Computed values

formula	functional	remark	result	observed
P63/mmc AuSn(10-10) on P3121 BaZnO2(10-10)	r2SCAN+rVV10	-	shortest film–substrate distance 2.02 Å; interface dipole Δ 1.60 eV	-
BaH2(001) on top of Cu2HgSiTe4(001)	r2SCAN+rVV10	-	separation work 0.68 J m-2; shortest film–substrate distance 1.58 Å; interface dipole Δ -1.15 eV	-
HfSi/BP(001)	r2SCAN	-	interface energy 1.47 J m-2	-
CaO(100) on top of CdGeAs2(110)	r2SCAN+rVV10	-	separation work 0.45 J m-2; shortest film–substrate distance 1.90 Å; interface dipole Δ -1.57 eV	-
F-43m AlP(110) on R3c BiAlO3(11-20)	r2SCAN+rVV10 with HSE06 band edges	-	valence band lineup (AlP measured from BiAlO3) 1.89 eV	-
β-gallia-type Al2O3(100) with an Al(001) overlayer	r2SCAN+rVV10 with HSE06 band edges	-	electron Schottky barrier 3.22 eV	Al on Al2O3: Schottky barrier for electrons 1.49 eV (film, 298 K, evaporated oxide, base electrode interface, photoemission)
junction between Ge and In0.0625Ga0.9375As0.9375P0.0625 (substrate: GaAs(110))	HSE06+SOC	this method failed a lab check: barrier for electrons	conduction band lineup (In0.0625Ga0.9375As0.9375P0.0625 measured from Ge) -0.031 eV	-
crystalline Ta electrode on a-Al2O3, with 4.5 O/nm² at the interface	r2SCAN	a learned potential made the glass	separated-electrode WF 4.690 eV; work of separation with slabs frozen at the interface geometry 2.366 J m-2	-
Tm/β-Ga2O3(010)	r2SCAN with HSE06 band edges	this method failed its lab check; 4f levels left out	electron Schottky barrier -0.04 eV; hole Schottky barrier 4.23 eV	-
ZnS0.4375Se0.5625/GaAs on GaAs(110)	HSE06+SOC	-	valence band lineup (ZnS0.4375Se0.5625 measured from GaAs) -1.118 eV; calculated bandgap of ZnS0.4375Se0.5625 2.427 eV; calculated bandgap of GaAs 1.304 eV	-
Ag(111) on HfO2(210) (polar orthorhombic hafnia structure)	r2SCAN+rVV10 with HSE06 band edges	-	electron Schottky barrier 2.69 eV	-
Zn2SnO4(001) [spinel (100)]/CaPtO3(011) interface	r2SCAN+rVV10 with HSE06 band edges	-	valence band lineup (Zn2SnO4 measured from CaPtO3) -0.67 eV; conduction band lineup (Zn2SnO4 measured from CaPtO3) -0.96 eV	-